Calculated properties

F-43m AlAs with [Si_As] = 1.4×10²¹ cm⁻³ (6.25% of As sites), periodic charge-neutral doping, pristine r2SCAN lattice constants, SOC not included; TASK on r²SCAN geometries (remark: not checked against measurements); unfolded spectral weight at the Fermi level 63 %; Si-derived fraction of the band at the Fermi level E_F 16 %; projection of the pristine host band onto the atom the dopant replaces, at the Fermi surface 5.2 %
F-43m ZnTe with [Cu_Zn] = 1.1×10²¹ cm⁻³ (6.25% of Zn sites), neutral dopants in a periodic supercell, lattice constants fixed at the undoped r2SCAN+rVV10 values, without SOC; r²SCAN (remark: not checked against measurements); unfolded spectral weight at the Fermi level 67 %; Cu-derived fraction of the band at the Fermi level E_F 19 %; projection of the pristine host band onto the atom the dopant replaces, at the Fermi surface 1.1 %
F-43m AlP with [Cd_Al] = 1.5×10²¹ cm⁻³ (6.25% of Al sites), periodic charge-neutral doping, pristine r2SCAN lattice constants, SOC not included; r²SCAN (remark: not checked against measurements); unfolded spectral weight at the Fermi level 58 %; Cd-derived fraction of the band at the Fermi level E_F 8.6 %; projection of the pristine host band onto the atom the dopant replaces, at the Fermi surface 1.1 %
SiGe (F-43m) with Zn replacing 3.12% of the Si atoms (7.3×10²⁰ cm⁻³), ordered-alloy model without spin-orbit coupling, periodic arrangement of neutral dopant atoms, undoped bulk r2SCAN cell dimensions; TASK on r²SCAN geometries (remark: not checked against measurements; the band is ill-defined at some k-points); unfolded spectral weight at the Fermi level 64 %; Zn-derived fraction of the band at the Fermi level E_F 9.0 %; projection of the pristine host band onto the atom the dopant replaces, at the Fermi surface 1.2 %